Simulation summary

DFT-r2SCAN predicts that SrRh2Ga2B (P4/mmm, tetragonal) has a maximum ρλ over the transport axes of 29.0 ×10⁻¹⁶ Ω m² and a current spin polarisation P of 14 %.

DFT-r2SCAN gives La4AgC (C2/c, monoclinic) a maximum ρλ over the transport axes of 36.1 ×10⁻¹⁶ Ω m² and a current spin polarisation P of -5 %.

r2SCAN+rVV10 gives BaCuSnP (P4/nmm, tetragonal) a maximum ρλ over the transport axes of 130 ×10⁻¹⁶ Ω m².

DFT-r2SCAN predicts that V6MoMn5 (Immm) has a maximum ρλ over the transport axes of 14.4 ×10⁻¹⁶ Ω m² and a current spin polarisation P of -11 %.

DFT-r2SCAN predicts that Mg2CuAg (P4/mmm, tetragonal) has a maximum ρλ over the transport axes of 9.57 ×10⁻¹⁶ Ω m².

DFT-r2SCAN predicts that La6GaSi2 (Immm) has a maximum ρλ over the transport axes of 61.0 ×10⁻¹⁶ Ω m².

DFT-r2SCAN predicts that ScZr3Al2 (Pnma, orthorhombic) has a maximum ρλ over the transport axes of 52.7 ×10⁻¹⁶ Ω m².

DFT-r2SCAN gives Mg4RhAu2 (R-3m, rhombohedral) a maximum ρλ over the transport axes of 17.0 ×10⁻¹⁶ Ω m².

DFT-r2SCAN predicts that La3Pt4Sb4 (Immm, orthorhombic) has a maximum ρλ over the transport axes of 124 ×10⁻¹⁶ Ω m².

DFT-r2SCAN predicts that CuNb4S8 (P63/mmc) has a maximum ρλ over the transport axes of 63.4 ×10⁻¹⁶ Ω m².

DFT-r2SCAN gives Zr3AuN (Cmcm) a maximum ρλ over the transport axes of 26.3 ×10⁻¹⁶ Ω m².

DFT-r2SCAN gives Ba3Zn11 (Immm) a maximum ρλ over the transport axes of 25.0 ×10⁻¹⁶ Ω m².

DFT-r2SCAN gives Y2FeCoAl4 (Amm2) a maximum ρλ over the transport axes of 37.9 ×10⁻¹⁶ Ω m².

DFT-r2SCAN predicts that Y2NiIr3Ge4 (P-4m2, tetragonal) has a maximum ρλ over the transport axes of 47.7 ×10⁻¹⁶ Ω m² and a current spin polarisation P of 13 %.

DFT-r2SCAN predicts that La2YNi (Pnma, orthorhombic) has a maximum ρλ over the transport axes of 29.9 ×10⁻¹⁶ Ω m² and a current spin polarisation P of 5 %.

DFT-r2SCAN predicts that Mg2Ni12P7 (P-3, trigonal) has a maximum ρλ over the transport axes of 15.9 ×10⁻¹⁶ Ω m².

DFT-r2SCAN predicts that TaAu (P4/nmm, tetragonal) has a maximum ρλ over the transport axes of 14.6 ×10⁻¹⁶ Ω m².

DFT-r2SCAN predicts that MoFe14Si (Cmmm, orthorhombic) has a maximum ρλ over the transport axes of 22.1 ×10⁻¹⁶ Ω m² and a current spin polarisation P of 34 %.

DFT-r2SCAN predicts that TaNbIn (I4mm, tetragonal) has a maximum ρλ over the transport axes of 44.7 ×10⁻¹⁶ Ω m².

DFT-r2SCAN gives Sc4CSe2S (P2/m, monoclinic) a maximum ρλ over the transport axes of 34.2 ×10⁻¹⁶ Ω m².

DFT-r2SCAN gives ErNi2P2 (I4/mmm, tetragonal) a maximum ρλ over the transport axes of 17.7 ×10⁻¹⁶ Ω m².

DFT-r2SCAN predicts that La3Pt2Si2N3 (I4/mmm, tetragonal) has a maximum ρλ over the transport axes of 28.1 ×10⁻¹⁶ Ω m².

DFT-r2SCAN predicts that YNiGe3 (Cmmm, orthorhombic) has a maximum ρλ over the transport axes of 53.0 ×10⁻¹⁶ Ω m².

DFT-r2SCAN predicts that Sr2Au3Sn4Ge (P-4m2, tetragonal) has a maximum ρλ over the transport axes of 59.2 ×10⁻¹⁶ Ω m².